| crystal | symmetry | theory | result | experiment |
|---|---|---|---|---|
| Bi2Te7Cl8 | P-1 | r2SCAN+rVV10 shifted to the HSE06 gap | principal refractive index at 589 nm (axis inclined 13° to c) 2.75; refractive index n at 19° from [100] (λ = 589 nm) 3.75; refractive index for 589 nm light polarised at an angle of 31° to the b-axis 4.33 | - |
| MnTiO3 | #2 | r2SCAN+U shifted to the HSE06 gap | principal refractive index at 589 nm approximately along b* 2.24; n (E ∥ a, λ = 589 nm) 2.36; principal refractive index at 589 nm (axis inclined 6° to c) 2.52 | MnTiO3 (pyrophanite, R-3): refractive index 2.48 (at 589 nm, in the basal plane) |
| RbYbSb | #129 | r2SCAN+rVV10 shifted to the HSE06 gap | refractive index at 589 nm (E ⊥ c) 2.97; refractive index nc at 589 nm 2.76 | - |
| SrAs | #187 | r2SCAN+rVV10 shifted to the HSE06 gap | refractive index at 589 nm (E ⊥ c) 2.70; refractive index nc at 589 nm 5.63 | - |
| SrCaGa4O8 | Imm2 | r2SCAN shifted to the HSE06 gap | n (E ∥ a, λ = 589 nm) 1.75; index of refraction for b-polarized light (589 nm) 1.80; refractive index nc at 589 nm 1.79 | - |
| Cu2ZnO4 | I41/amd | r2SCAN shifted to the HSE06 gap | refractive index at 589 nm (E ⊥ c) 2.98; refractive index nc at 589 nm 2.17 | - |
| C16H20N8O8Zn | P-1 | r2SCAN+rVV10 shifted to the HSE06 gap | refractive index for 589 nm light polarised at an angle of 43° to the b-axis 1.50; refractive index for 589 nm light polarised at an angle of 57° to the b-axis 1.89; refractive index n at 31° from [100] (λ = 589 nm) 2.09 | - |
| HgTeF6 | #163 | r2SCAN shifted to the HSE06 gap | refractive index at 589 nm (E ⊥ c) 1.87; refractive index nc at 589 nm 1.94 | - |
| AcCrSbO6 | Cc | r2SCAN+U shifted to the HSE06 gap | principal refractive index at 589 nm (axis inclined 30° to c) 2.01; index of refraction for b-polarized light (589 nm) 2.07; refractive index n at 31° from [100] (λ = 589 nm) 2.10 | - |
| Ca2CoIrO6 | #2 | r2SCAN+U shifted to the HSE06 gap | refractive index for 589 nm light polarised at an angle of 32° to the b-axis 2.79; refractive index (589 nm, nearly ⊥ ab plane) 2.60; refractive index n at 6° from [100] (λ = 589 nm) 2.60 | - |
| Ba8Y4CuW3O24 | I4/mmm | r2SCAN shifted to the HSE06 gap | refractive index at 589 nm (E ⊥ c) 2.10; refractive index nc at 589 nm 2.06 | - |
| PbYSbI2 | #156 | r2SCAN+rVV10 shifted to the HSE06 gap | refractive index at 589 nm (E ⊥ c) 3.51; refractive index nc at 589 nm 3.31 | - |
| Na2Nb2MoS6 | #155 | r2SCAN shifted to the HSE06 gap | refractive index at 589 nm (E ⊥ c) 4.17; refractive index nc at 589 nm 2.76 | - |
| TiVO4 | #14 | r2SCAN+U shifted to the HSE06 gap | refractive index n at 28° from [100] (λ = 589 nm) 2.46; index of refraction for b-polarized light (589 nm) 2.63; principal refractive index at 589 nm (axis inclined 10° to c) 2.72 | - |
| K2ZnO2 | #72 | r2SCAN shifted to the HSE06 gap | n (E ∥ a, λ = 589 nm) 1.76; index of refraction for b-polarized light (589 nm) 1.73; refractive index nc at 589 nm 1.80 | - |
| NaPu(PO4)2 | C2/m | r2SCAN shifted to the HSE06 gap | principal refractive index at 589 nm (axis inclined 36° to c) 2.06; refractive index n at 44° from [100] (λ = 589 nm) 2.17; refractive index for 589 nm light polarised at an angle of 29° to the b-axis 2.43 | - |
| Rb2Ac2PaS6 | #12 | r2SCAN+rVV10 shifted to the HSE06 gap | refractive index at 589 nm normal to the ab plane 1.99; index of refraction for b-polarized light (589 nm) 2.22; n (E ∥ a, λ = 589 nm) 2.23 | - |
| C17H13F4NOS | #2 | r2SCAN+rVV10 shifted to the HSE06 gap | refractive index for 589 nm light polarised at an angle of 46° to the b-axis 1.62; refractive index n at 31° from [100] (λ = 589 nm) 1.87; principal refractive index at 589 nm (axis inclined 50° to c) 2.00 | - |
| Ba2Fe(BO3)2 | P-1 | r2SCAN+U shifted to the HSE06 gap | refractive index (589 nm, nearly ⊥ ab plane) 1.80; refractive index for 589 nm light polarised at an angle of 51° to the b-axis 1.89; refractive index n at 22° from [100] (λ = 589 nm) 1.89 | - |
| NaAlVCl6 | #163 | r2SCAN+U shifted to the HSE06 gap | refractive index at 589 nm (E ⊥ c) 1.78; refractive index nc at 589 nm 1.74 | - |
| MnTaWO6 | P42nm | r2SCAN+U shifted to the HSE06 gap | refractive index at 589 nm (E ⊥ c) 3.06; refractive index nc at 589 nm 2.55 | - |
| NaLiY2Cl8 | Cmmm | r2SCAN+rVV10 shifted to the HSE06 gap | n (E ∥ a, λ = 589 nm) 1.77; index of refraction for b-polarized light (589 nm) 1.71; refractive index nc at 589 nm 1.75 | - |
| LiLaGeO4 | Pbcn | r2SCAN shifted to the HSE06 gap | n (E ∥ a, λ = 589 nm) 1.88; index of refraction for b-polarized light (589 nm) 1.90; refractive index nc at 589 nm 1.89 | - |
| RbNa2MnS4 | I-42m | r2SCAN+rVV10 shifted to the HSE06 gap | refractive index at 589 nm (E ⊥ c) 2.90; refractive index nc at 589 nm 2.89 | - |